| Crystal | Symmetry | System | Method | Remark | ²⁹Si HFC A<sub>xx</sub> (principal value of smallest magnitude) [MHz] | ²⁹Si principal hyperfine coupling constant (intermediate in magnitude) [MHz] | Largest-magnitude principal value of the ²⁹Si hyperfine tensor [MHz] |
|---|---|---|---|---|---|---|---|
| diamond cubic Si | Fd-3m | C on Si's site next to Te on Si's site, charge +1, spin 1/2, about C3v symmetry, nucleus: Si with 4 Si at 2.35 to 2.36 Å, 8.29 Å from the atom with the most spin, mean of 3 alike | HSE06 hybrid DFT | sensitive to the k-mesh; the isotropic part lacks core polarization | -4.43 | -4.48 | -5.52 |
| HfSiO4 | I41/amd | P on Si's site next to Ti on Hf's site, charge 0, spin 1/2, about C2v symmetry, nucleus: Si with 4 O at 1.63 Å, 3.5 Å from the atom with the most spin, mean of 2 alike | HSE06 hybrid DFT | the isotropic part lacks core polarization | -3.82 | -3.91 | -5.62 |
| 4H-SiC | - | complex formed by a P atom occupying a Si lattice site and a vanadium atom occupying a Si lattice site, 4H polytype, charge 0, spin 1, on the quasi-cubic site of Si and the quasi-cubic site of Si, about C1 symmetry, nucleus: Si with 4 C at 1.83 to 1.93 Å, 3.08 Å from the atom with the most spin | HSE06 hybrid DFT | the isotropic part lacks core polarization | -15.9 | -16.1 | -18.3 |
| sinoite (Si<sub>2</sub>N<sub>2</sub>O) | - | N–N defect pair (N<sub>O</sub>–N<sub>O</sub>), charge +1, spin 1/2, about Cs symmetry, nucleus: Si with 1 O at 1.62 Å and 3 N at 1.72 to 1.75 Å, 5.59 Å from the atom with the most spin, mean of 2 alike | HSE06 hybrid DFT | the isotropic part lacks core polarization | -1.37 | -1.44 | -2.01 |
| zinc-blende SiGe | F-43m | Mn atom occupying a Si lattice site (Mn<sub>Si</sub>), an ordered alloy, charge -1, spin 2, about Cs symmetry, nucleus: Si with 4 Ge at 2.39 to 2.41 Å, 3.94 Å from the atom with the most spin, mean of 2 alike | HSE06 hybrid DFT | may be spin-contaminated; the isotropic part lacks core polarization | -3.59 | -4.11 | -4.61 |